Calculated properties

crystal  case  method  remark  average ECN of Sm  average bond length d_avg at the Sm site [Å]  average Bader charge on the samarium atoms [e]  shortest interatomic distance d(Sm–Sm) [Å]  smallest separation between samarium and a vacant oxygen site [Å]  bond-vector change averaged over bonds far from the dopants [Å]
freestanding HfO2 membrane with (-111) faces and 6 cation layers, derived from the monoclinic P21/c polymorph  Hf-site Sm doping at mid-thickness, 2 Sm and 1 vacant O site per 44 Å² of film, uncapped  r²SCAN+rVV10  not checked against measurements  6.55  2.317  2.13  3.62  1.79  0.06